First-principles data

AgSn4Sb5 (I4/mmm), germanium dopant on a tin site (site 2 of 2), 1 in 20 by PBEsol (remark: doubtful: the cells may differ in a second way, such as a distortion that only some of them made, so their differences needn't come from the stated change) → DOS near E_F (about ±0.4 eV) 0.497 states/eV per atom
LaCoPdP2 (P4/nmm), (110)-oriented surface, 6.2 Å film by PBEsol → DOS near E_F (about ±0.2 eV) 0.713 states/eV per atom
Li2TiN2 (P-3m1), (11-20)-oriented surface, 4.6 Å film by HSE06 → computed E_g 2.04 eV
Fe3SnGe, (10-11) film, about 8 Å thick (on the ordered crystal's own axes), with Co for the outermost Fe by PBEsol → computed E_g 0.00 eV
Ti2Ir (I4/mmm) by PBEsol (remark: without LO-TO splitting) → top zone-centre optical mode 360 cm-1
CeGa2 (P6/mmm), neutral Ga vacancy, 24-atom cell by r2SCAN (remark: doubtful: the cell isn't fully relaxed) → DOS near E_F (about ±0.4 eV) 0.951 states/eV per atom, spin polarization near the Fermi level 39.17 %, total magnetization of the cell 8.969 μB, largest atomic spin magnetic moment 0.979 μB
Y2Pt3AlSi4 (P-4m2), neutral nitrogen in an interstitial position, 30-atom cell by HSE06 → DOS near E_F (about ±0.4 eV) 0.257 states/eV per atom
UPtIn (P-62m), (10-10)-oriented surface, 6.3 Å film by LDA (remark: doubtful: it includes the strain energy of another functional's geometry) → surface formation energy 1.76 J/m2